Within rev-vdW-DF2, AgC6F5 in Cmcm is found to have an effective mass of electrons of 1.44 m₀.
Within r2SCAN, Ga2HfO5 in Cmcm is found to have an effective mass of electrons of 0.37 m₀.
C4H5N3O2 in P1 was studied in rVV10 (remark: doubtful), where its effective mass of electrons equals 2.54 m₀.
CsKLaBiS4 in P2/m (at the lattice parameters of CsKLaBiSe4) was studied in PBEsol, where its effective mass of electrons equals 0.36 m₀.
Within PBEsol, In2HfBr2I4 in C2/m (+3% equibiaxial strain in (100)) is found to have an effective mass of electrons of 0.97 m₀.
Within HSE06, PbHg3SSe3 in P3m1 is found to have an effective mass of electrons of 0.12 m₀.
Within PBEsol, PbHg3STe3 in Pmm2 (remark: doubtful) is found to have an effective mass of electrons of 0.29 m₀.
CaInSbSe in R3m was studied in rMS-RPBEl, where its effective mass of electrons equals 0.06 m₀.
Ca8BiPTe4Br2 in C222 was studied in r2SCAN, where its effective mass of electrons equals 0.38 m₀.
NaAgO2 in Pmmm was studied in HSE06, where its effective mass of electrons equals 0.59 m₀.
Sn2GeSe6 in R-3 was studied in optPBE-vdW (remark: doubtful: the gap is so narrow that the bands may be inverted), where its effective mass of electrons equals 0.32 m₀.
orthorhombic YCrO3 (uniaxial strain ε = +0.8% along [100]) was studied in vdW-DF (remark: not the ground state; doubtful: the result may have an error that comes from the set-up or the analysis), where its effective mass of electrons equals 2.18 m₀.
Within PBEsol+D3(BJ), B6As5Sb in Pm (remark: doubtful) is found to have an effective mass of electrons of 0.28 m₀.
Within rVV10, Al2Se5 in C2/m (under 1.5 GPa pressure) is found to have an effective mass of electrons of 0.22 m₀.
cubic perovskite CsCdF3 in Pm-3m was studied in r2SCAN, where its effective mass of electrons equals 0.42 m₀.
Lu3ScO6 in R-3 was studied in r2SCAN, where its effective mass of electrons equals 0.47 m₀.
Within SCAN+rVV10, In2GeCl6 in P-3m1 is found to have an effective mass of electrons of 0.65 m₀.
Within r2SCAN, Zr3Pt2NiSi3 in Imm2 (at the lattice parameters of Ti3Pt2NiSi3) is found to have an effective mass of electrons of 0.95 m₀.
Within r2SCAN, InNbO4 in P2/c (uniaxial strain ε = +1% along [010]) (remark: doubtful) is found to have an effective mass of electrons of 1.16 m₀.
Cu2HPO4 in P1 was studied in r2SCAN, where its effective mass of electrons equals 0.77 m₀.
TiSnPt2S8 in C2/m (uniaxially strained by +1.6% along [001], zero transverse strain) was studied in r2SCAN, where its effective mass of electrons equals 0.41 m₀.
Sr3Sb2O8 in R-3m (-2% biaxial strain in the (0001) plane) was studied in r2SCAN, where its effective mass of electrons equals 0.40 m₀.
SrTa2O6 in C2/m (+1.5% equibiaxial strain in (100)) was studied in BEEF-vdW, where its effective mass of electrons equals 1.23 m₀.
Within rVV10, CI3F in Pnma (remark: doubtful) is found to have an effective mass of electrons of 1.54 m₀.